compound & space group & system & theory & remark & highest phonon wavenumber at q = 0 (without LO–TO splitting) [cm^-1] \\
\hline
Al4PAs3 & Amm2 & +3.6% shear strain between [001] and [010] & MACE-MPA-0 (machine-learned potential) & without LO-TO splitting & 384 \\
SiSn & R$\bar{3}$m & +2% biaxial strain in (11$\bar{2}$0), no Poisson relaxation & GGA-PBEsol & without LO-TO splitting & 417 \\
boron monoarsenide (BAs) & - & 2D slab & PET-OMat-S+D3(BJ) (machine-learned potential) & without LO-TO splitting & 817 \\
Zn$_{7}$SnS$_{4}$Se$_{4}$ & Cmmm & - & MACE-MPA-0 (machine-learned potential) & without LO-TO splitting & 218 \\